We ran HSE06 (partly with r²SCAN force constants) + T-matrix and Boltzmann transport on an Au dopant on a Ge site (AuGe) in zinc-blende GeSi (ordered host, 1×10²⁰ defects per cm³ in charge state +1, excluding free-carrier scattering) (remark: the same calculation in r2SCAN missed its lab check on dopants that give free carriers; rough, as its electronic state depends on the k-points; the real, disordered material conducts heat much less well; rough, as an atom is too loosely held to be harmonic; the force constants are rough) and found that its 300 K lattice thermal conductivity with phonon MFPs boundary-limited to 20 nm is 6.69 W/(m K), its 300 K lattice thermal conductivity with phonon MFPs boundary-limited to 100 nm is 11.4 W/(m K) and its 300 K lattice thermal conductivity with phonon MFPs boundary-limited to 1000 nm is 14.6 W/(m K).
When a Br dopant on a C site (BrC) in 3C-silicon carbide (space group F4̄3m) (1×10²⁰ cm⁻³ of defects in the +1 charge state, neglecting phonon-carrier scattering) is calculated with HSE06 (partly with r²SCAN force constants) + T-matrix and Boltzmann transport (remark: the same calculation in r2SCAN missed its lab check on dopants that give free carriers; the defect's scattering is probably a little low; may not be converged in the phonon mesh; from a small supercell, whose images affect the defect strongly), the 300 K lattice thermal conductivity with phonon MFPs boundary-limited to 20 nm is 29.5 W/(m K), the 300 K lattice thermal conductivity with phonon MFPs boundary-limited to 100 nm is 61.6 W/(m K) and the 300 K lattice thermal conductivity with phonon MFPs boundary-limited to 1000 nm is 96.1 W/(m K).
When a Ni dopant on a Ga site (NiGa) in α-gallium oxide (space group R3̄c) (q = -1, S = 2/2, n_def = 1×10²⁰ cm⁻³, without phonon–carrier scattering, orientational average) is calculated with PBEsol (partly with r²SCAN force constants) + T-matrix and Boltzmann transport (remark: the same calculation in r2SCAN missed its lab check on dopants that give free carriers; the defect's scattering is probably a little low; leaves out scattering by the defect's spin or reorientation), the 300 K lattice thermal conductivity with phonon MFPs boundary-limited to 20 nm is 5.62 W/(m K), the 300 K lattice thermal conductivity with phonon MFPs boundary-limited to 100 nm is 8.66 W/(m K) and the 300 K lattice thermal conductivity with phonon MFPs boundary-limited to 1000 nm is 12.7 W/(m K).
We ran r²SCAN + T-matrix and Boltzmann transport on a Pt dopant on a Zn site (PtZn) in wurtzite zinc oxide (-1 charge state with 1 unpaired electron, Pt relaxed away from the lattice site, without free-carrier scattering, 1e20 defects per cm³, orientationally averaged) (remark: this method missed its lab check on dopants that give free carriers; leaves out scattering by the defect's spin or reorientation) and found that its lattice thermal conductivity at 300 K with defect scattering from the mass difference only is 30.7 W/(m K).